{"formula": "Ni7MnO8", "sg": "Fm-3m", "case": "neutral missing nickel atom, Ni-rich", "xc": "r²SCAN+U", "defect formation enthalpy ΔHf [eV]": 1.31}
{"formula": "Na3Mg2NbO6", "sg": "C2/m", "case": "neutral missing niobium atom, Nb-rich", "xc": "r2SCAN meta-GGA", "defect formation enthalpy ΔHf [eV]": 16.64}
{"formula": "NaSr5GeSe5", "sg": "Cm", "case": "neutral Se vacancy, Se-rich", "xc": "r2SCAN meta-GGA", "defect formation enthalpy ΔHf [eV]": 4.22}
{"formula": "orthorhombic Sb2O3", "sg": "Pccn", "case": "neutral missing antimony atom, Sb-rich", "xc": "r²SCAN+rVV10", "defect formation enthalpy ΔHf [eV]": 4.96}
{"formula": "Hf2Ni3Si4", "sg": "Cmce", "case": "neutral missing nickel atom, Ni-rich", "xc": "r2SCAN meta-GGA", "defect formation enthalpy ΔHf [eV]": 1.95}
{"formula": "Y5NbWO12", "sg": "C2", "case": "neutral missing tungsten atom, W-rich", "xc": "r2SCAN meta-GGA", "defect formation enthalpy ΔHf [eV]": 2.91}
{"formula": "Nd(HF)(BF4)2F", "sg": "P21/m", "case": "neutral missing boron atom, B-rich", "xc": "r2SCAN meta-GGA", "defect formation enthalpy ΔHf [eV]": 13.67}
{"formula": "Ca9Ge2S8", "sg": "P2", "case": "neutral missing sulfur atom, S-rich", "xc": "r2SCAN meta-GGA", "defect formation enthalpy ΔHf [eV]": 5.09}